one-shot HSE06 on r²SCAN+rVV10 orbitals and geometries gives a free-standing (100) film of 8 cation layers cut from tetragonal (P42/nmc) HfO2 (indexed on a 3.6 × 3.6 × 5.2 Å cell, at -3% biaxial strain, bare) (remark: not checked against measurements) a parent-crystal energy at the film's strain, referenced to the bulk monoclinic P21/c phase at zero strain of 226.7 meV per cation.
optB88-vdW//rev-vdW-DF2 gives the reaction Co(tmeda)Cl* → Co(tmeda)* + Cl* on Co/Si-terminated CoSi(100) (tmeda: tetramethylethylenediamine) (remark: the same calculation in rev-vdW-DF2 missed its lab check; the top lies below the separated reactants or products) an activation energy from the adsorbed reactant of 0.37 eV.
transition-state theory on rev-vdW-DF2//r²SCAN+rVV10 (no better than guessing on published processes) gives the initial uptake of MoCl5 after the inhibitor N,N-dimethylaniline (100 Pa; a layer with a one-molecule gap in each cell wherever it stays) on clean Mo(110) vs. amorphous SiO2 with 4.1 OH/nm² (under 10 Pa of precursor) (remark: this method missed its lab check on sticking probabilities; first steps on ideal surfaces, not a film's selectivity; one patch of a glass that a learned potential made; the slab has a lower form; this approach missed its lab check on selectivity; uptake on Mo(110) may be too high; uptake on SiO2 may be too low) a log10[uptake rate on Mo(110) / uptake rate on SiO2] at 250 °C of 2.0, a log10[uptake rate on Mo(110) / uptake rate on SiO2] at 400 °C of 2.5 and a log10[uptake rate on Mo(110) / uptake rate on SiO2] at 550 °C of 2.8.
PBE0-D3(BJ)//ωB97X-D3(BJ) gives the gas-phase dissociation AlMe(dmae) → AlMe + dmae (dmae: 2-dimethylaminoethoxo) (remark: not checked against measurements) a BDE(0 K) of 3.96 eV.
PBEsol on HSE06 geometries predicts that B on Si's site next to O on N's site in beta-Si3N4 (P63/m) (charge -1, spin 1/2, on the N site with 3 Si at a mean 1.74 Å, about C1 symmetry, nucleus: N with 3 Si at 1.71 to 1.74 Å, 2.86 Å from the atom with the most spin) (remark: this charge is never the stable one) has an isotropic part of the nitrogen-14 hyperfine tensor of 18.3 MHz, an axial part b of the ¹⁴N hyperfine interaction (A∥ = a_iso + 2b) of 0.99 MHz, a CQ(¹⁴N) of -2.01 MHz and a spin density integrated over the atom's Voronoi cell of 0.037 electrons.
r²SCAN+rVV10 gives one N2 molecule in glassy phosphosilicate network of composition Si32P4O74 with 0.125 P atoms per Si (at rest in the lowest-energy site of one cell, centered 3.25 Å from the nearest atom of the pristine glass, shortest contact N–O 3.13 Å) (remark: the glass is a bond-switching model) a highest harmonic frequency from the guest-only partial Hessian of 2500 cm-1, an ω_harm of the guest (2nd highest mode, fixed host) of 90 cm-1, a 3rd highest harmonic frequency of the guest (host atoms fixed) of 90 cm-1, a guest harm. vib. freq. (4th highest, glass fixed) of 60 cm-1, a guest harm. vib. freq. (5th highest, glass fixed) of 40 cm-1 and a guest harm. vib. freq. (6th highest, glass fixed) of 30 cm-1.
PBEsol ΔSCF on r²SCAN geometries gives a vacancy of O in InGaZnO4 (P2/m) (Ga and Zn ordered in rows, charge 0, on the O site with 2 Ga at 1.88 to 2.15 Å and 2 Zn at 1.97 Å, atom: Zn with 4 O at 2.01 to 2.28 Å, 1.7 Å from the defect) (remark: such values missed their lab check, which had only other elements) a binding-energy shift of the Zn 2p photoemission peak from its position in the defect-free material of 0.19 eV.
RPBE ΔSCF on r²SCAN+rVV10 geometries predicts that an O atom (bonded to C; one of 6 alike) of gaseous hexacarbonylchromium (Cr(CO)6) (free molecule) has an O 1s binding energy (referenced to the vacuum level, calibrated to one measured line) of 539.68 eV and a shift in O 1s core ionisation energy relative to oxygen attached to 2 H in H2O gas of -0.22 eV.